formula & symmetry & system & functional & remark & result \\
\hline
ZrTi3Pt4In2Sb2 & C2 & - & PET-OMat-S (machine-learned potential) & - & shear modulus (Hill average) 57.12 GPa; Young's modulus (Hill average) 150.1 GPa; Poisson's ratio (Hill average) 0.314; longitudinal speed of sound in a polycrystal 4.588 km/s; transverse speed of sound in a polycrystal 2.390 km/s; elastic Debye temperature 290.5 K \\
AlBiCl$_{6}$ & R-3, no. 148 & - & PET-OMat-S+D3(BJ) (machine-learned potential) & - & shear modulus (Hill average) 20.43 GPa; Young's modulus (Hill average) 50.65 GPa; elastic constant C11 57.17 GPa; elastic constant C12 11.94 GPa; elastic constant C13 23.52 GPa; elastic constant C33 62.17 GPa \\
RbTlZn2Sb2 & P-3m1 & - & PBEsol & - & shear modulus (Hill average) 17.43 GPa; Young's modulus (Hill average) 43.95 GPa; elastic constant C11 78.97 GPa; elastic constant C12 32.55 GPa; elastic constant C13 15.46 GPa \\
CoPd$_{2}$Pt & I-4m2, no. 119 & - & MACE-MPA-0 (machine-learned potential) & - & shear modulus (Hill average) 70.56 GPa; Young's modulus (Hill average) 188.3 GPa; elastic constant C11 241.7 GPa; elastic constant C12 168.9 GPa; elastic constant C13 158.3 GPa; elastic constant C33 246.9 GPa \\
LiGaCl3Br & P1 & - & PBEsol & - & shear modulus (Hill average) 2.79 GPa; Young's modulus (Hill average) 7.07 GPa; Poisson's ratio (Hill average) 0.266; longitudinal speed of sound in a polycrystal 1.848 km/s; transverse speed of sound in a polycrystal 1.044 km/s \\
Ba2HgSe2F2 & P-4m2 & - & SevenNet-0+D3(BJ) (machine-learned potential) & - & shear modulus (Hill average) 18.74 GPa; Young's modulus (Hill average) 49.24 GPa; elastic constant C11 78.62 GPa; elastic constant C12 27.66 GPa; elastic constant C13 35.59 GPa; elastic constant C33 49.16 GPa \\
Co$_{4}$MnPd$_{4}$ & I4/mmm, no. 139 & - & MACE-MPA-0 (machine-learned potential) & - & shear modulus (Hill average) 71.02 GPa; Young's modulus (Hill average) 186.4 GPa; elastic constant C11 279.7 GPa; elastic constant C12 78.90 GPa; elastic constant C13 136.7 GPa; elastic constant C33 226.3 GPa \\
Ga$_{3}$Ge$_{2}$NbO$_{14}$Sr$_{3}$ & P321, no. 150 & - & MACE-MPA-0 (machine-learned potential) & - & shear modulus (Hill average) 39.89 GPa; Young's modulus (Hill average) 103.7 GPa; elastic constant C11 125.4 GPa; elastic constant C12 57.64 GPa; elastic constant C13 60.63 GPa; elastic constant C33 176.2 GPa \\
Co$_{3}$Ni$_{7}$ & Amm2, no. 38 & - & PET-OMat-S (machine-learned potential) & - & shear modulus (Hill average) 96.61 GPa; Young's modulus (Hill average) 247.6 GPa; Poisson's ratio (Hill average) 0.281; longitudinal speed of sound in a polycrystal 5.926 km/s; transverse speed of sound in a polycrystal 3.268 km/s; elastic Debye temperature 490.7 K \\
NbNi$_{3}$ & P6$_{3}$/mmc, no. 194 & - & SevenNet-l3i5 (machine-learned potential) & - & shear modulus (Hill average) 40.33 GPa; Young's modulus (Hill average) 113.5 GPa; energy relative to the I4/mmm structure 23.21 meV/atom; Poisson's ratio (Hill average) 0.408; longitudinal speed of sound in a polycrystal 5.351 km/s; transverse speed of sound in a polycrystal 2.113 km/s \\
VCo4Si5 & P3m1 & - & MACE-MPA-0 (machine-learned potential) & - & shear modulus (Hill average) 48.33 GPa; Young's modulus (Hill average) 131.8 GPa; elastic constant C11 216.3 GPa; elastic constant C12 161.9 GPa; elastic constant C13 112.0 GPa; elastic constant C33 239.8 GPa \\
AlPdU & P-62m, no. 189 & - & SevenNet-0 (machine-learned potential) & - & shear modulus (Hill average) 21.13 GPa; Young's modulus (Hill average) 59.22 GPa; elastic constant C11 111.6 GPa; elastic constant C12 85.94 GPa; elastic constant C13 92.84 GPa; elastic constant C33 150.5 GPa \\
Al$_{2}$CuNiRh$_{2}$ & Cmmm, no. 65 & - & PET-OMat-S (machine-learned potential) & - & shear modulus (Hill average) 40.20 GPa; Young's modulus (Hill average) 107.6 GPa; highest zone-centre vibration of the computed cell 409.5 cm⁻¹; energy relative to the Fmm2 order -9.558 meV/atom; Poisson's ratio (Hill average) 0.338; longitudinal speed of sound in a polycrystal 4.945 km/s \\
CoCr$_{6}$Nb$_{2}$NiTa$_{2}$ & P2/m, no. 10 & - & MACE-MPA-0 (machine-learned potential) & - & shear modulus (Hill average) 80.76 GPa; Young's modulus (Hill average) 214.2 GPa; Poisson's ratio (Hill average) 0.326; longitudinal speed of sound in a polycrystal 5.630 km/s; transverse speed of sound in a polycrystal 2.859 km/s; elastic Debye temperature 398.8 K \\
CaMgP$_{4}$Pb$_{2}$ & Ama2, no. 40 & - & MACE-MPA-0 (machine-learned potential) & - & shear modulus (Hill average) 4.37 GPa; Young's modulus (Hill average) 12.60 GPa; highest zone-centre vibration of the computed cell 353.4 cm⁻¹; energy relative to the I-4 order 25.60 meV/atom; Poisson's ratio (Hill average) 0.441; longitudinal speed of sound in a polycrystal 3.132 km/s \\
Mg$_{2}$Se$_{2}$Te$_{5}$Zn$_{5}$ & R3m, no. 160 & - & PET-OMat-S (machine-learned potential) & - & shear modulus (Hill average) 17.95 GPa; Young's modulus (Hill average) 47.14 GPa; elastic constant C11 70.82 GPa; elastic constant C12 30.35 GPa; elastic constant C13 24.77 GPa; elastic constant C33 77.22 GPa \\
Al$_{2}$In$_{3}$PSb$_{4}$ & Cm, no. 8 & - & PET-OMat-S+D3(BJ) (machine-learned potential) & - & shear modulus (Hill average) 23.66 GPa; Young's modulus (Hill average) 61.23 GPa; Poisson's ratio (Hill average) 0.294; Vickers hardness (empirical estimate) 3.572 GPa; longitudinal speed of sound in a polycrystal 4.009 km/s; transverse speed of sound in a polycrystal 2.165 km/s \\
CInW$_{2}$ & P6$_{3}$/mmc, no. 194 & - & PET-OMat-S (machine-learned potential) & - & shear modulus (Hill average) 82.47 GPa; Young's modulus (Hill average) 215.9 GPa; elastic constant C11 294.0 GPa; elastic constant C12 116.1 GPa; elastic constant C13 139.2 GPa; elastic constant C33 322.5 GPa \\
Cd$_{3}$Cr & Pm-3m, no. 221 & - & MACE-MPA-0 (machine-learned potential) & not the ground state & shear modulus (Hill average) 23.48 GPa; Young's modulus (Hill average) 62.42 GPa; elastic constant C11 82.26 GPa; elastic constant C12 50.11 GPa; elastic constant C44 30.28 GPa; Poisson's ratio (Hill average) 0.329 \\
Ge$_{3}$Lu & Cmcm, no. 63 & at the lattice parameters of TiGe$_{3}$ & PET-MAD-S 1.6 (machine-learned potential) & - & shear modulus (Hill average) 76.08 GPa; Young's modulus (Hill average) 197.0 GPa; Poisson's ratio (Hill average) 0.295; longitudinal speed of sound in a polycrystal 5.174 km/s; transverse speed of sound in a polycrystal 2.792 km/s; elastic Debye temperature 362.9 K \\
BaCd$_{2}$K$_{2}$Se$_{4}$ & C2/m, no. 12 & - & PET-OMat-S (machine-learned potential) & - & shear modulus (Hill average) 8.80 GPa; Young's modulus (Hill average) 22.58 GPa; Poisson's ratio (Hill average) 0.284; longitudinal speed of sound in a polycrystal 2.678 km/s; transverse speed of sound in a polycrystal 1.471 km/s; elastic Debye temperature 150.2 K \\
CaHLi$_{2}$P & Cmcm, no. 63 & - & SevenNet-0 (machine-learned potential) & - & shear modulus (Hill average) 31.32 GPa; Young's modulus (Hill average) 77.17 GPa; Poisson's ratio (Hill average) 0.232; longitudinal speed of sound in a polycrystal 6.986 km/s; transverse speed of sound in a polycrystal 4.126 km/s; elastic Debye temperature 545.7 K \\
Cl$_{2}$KTl & R-3m, no. 166 & - & r²SCAN & - & shear modulus (Hill average) 8.61 GPa; Young's modulus (Hill average) 22.70 GPa; elastic constant C11 31.40 GPa; elastic constant C12 12.22 GPa; elastic constant C13 18.08 GPa \\
BiNbO$_{6}$Sr$_{2}$ & C2/m, no. 12 & at the lattice parameters of Ba$_{2}$BiNbO$_{6}$ & r²SCAN & - & shear modulus (Hill average) 42.19 GPa; Young's modulus (Hill average) 111.3 GPa; Poisson's ratio (Hill average) 0.319; longitudinal speed of sound in a polycrystal 5.127 km/s; transverse speed of sound in a polycrystal 2.645 km/s \\
AsNiPt$_{5}$ & P4/mmm, no. 123 & - & MACE-MPA-0 (machine-learned potential) & - & shear modulus (Hill average) 62.75 GPa; Young's modulus (Hill average) 171.8 GPa; Poisson's ratio (Hill average) 0.369; longitudinal speed of sound in a polycrystal 4.238 km/s; transverse speed of sound in a polycrystal 1.933 km/s; elastic Debye temperature 259.2 K \\
FeHf$_{5}$Zn$_{4}$ & P4/mmm, no. 123 & - & PBEsol & - & shear modulus (Hill average) 51.19 GPa; Young's modulus (Hill average) 136.2 GPa; elastic constant C11 184.9 GPa; elastic constant C12 108.5 GPa; elastic constant C13 113.5 GPa; elastic constant C33 161.2 GPa \\
Ni$_{7}$V & Fm-3m, no. 225 & - & PET-OMat-S (machine-learned potential) & - & shear modulus (Hill average) 92.10 GPa; Young's modulus (Hill average) 239.8 GPa; elastic constant C11 275.6 GPa; elastic constant C12 164.8 GPa; elastic constant C44 129.4 GPa; Poisson's ratio (Hill average) 0.302 \\
AlGaZn$_{2}$ & C2/m, no. 12 & - & PET-MAD-S 1.6 (machine-learned potential) & - & shear modulus (Hill average) 20.46 GPa; Young's modulus (Hill average) 55.83 GPa; Poisson's ratio (Hill average) 0.364; longitudinal speed of sound in a polycrystal 3.965 km/s; transverse speed of sound in a polycrystal 1.832 km/s; elastic Debye temperature 246.5 K \\
GeOTi$_{3}$ & Pm-3m, no. 221 & at the lattice parameters of Ti$_{3}$PbO & HSE06 & doubtful & shear modulus (Hill average) 73.73 GPa; Young's modulus (Hill average) 123.9 GPa; elastic constant C11 148.8 GPa; elastic constant C12 -27.43 GPa; elastic constant C44 65.43 GPa; Poisson's ratio (Hill average) -0.160 \\
CsCl-type MnRh & - & - & SevenNet-l3i5 (machine-learned potential) & - & shear modulus (Hill average) 70.65 GPa; Young's modulus (Hill average) 188.4 GPa; elastic constant C11 257.9 GPa; elastic constant C12 154.5 GPa; elastic constant C44 87.07 GPa; Poisson's ratio (Hill average) 0.334 \\
Cu$_{6}$NiRu & P4/mmm, no. 123 & - & PET-OMat-S (machine-learned potential) & - & shear modulus (Hill average) 49.99 GPa; Young's modulus (Hill average) 136.4 GPa; elastic constant C11 261.8 GPa; elastic constant C12 87.88 GPa; elastic constant C13 156.7 GPa; elastic constant C33 180.2 GPa \\
AgBr$_{4}$CuZn & P1, no. 1 & P1 site ordering, fraction of unlike pairs = 67% & PET-OMAD-S (machine-learned potential) & - & shear modulus (Hill average) 6.60 GPa; Young's modulus (Hill average) 17.96 GPa; highest zone-centre vibration of the computed cell 220.4 cm⁻¹; energy relative to the P222 order 12.90 meV/atom; Poisson's ratio (Hill average) 0.360; longitudinal speed of sound in a polycrystal 2.466 km/s \\